First-principles data

formula; system; theory; remark; O Bader charge (ground state) [e]; Bader charge on O in the core-hole state, including the charge of the hole [e]
α-cristobalite SiO2(101) with 4.9 single silanols per nm²; "surface O atom (bonded to Si, and to Si of the adsorbate; 0.4 Å below the adsorbate-free surface's top heavy atom) beside the adsorbed product of the step O-SiMe3* + SiCl4 → O-SiCl3* + SiMe3Cl (earlier: SiMe3(NMe2) binds at O-H and loses NMe2 as HNMe2), coverage 0.61 per nm²"; r2SCAN on r2SCAN+rVV10 geometries; the product may have lower forms; -1.62; -0.92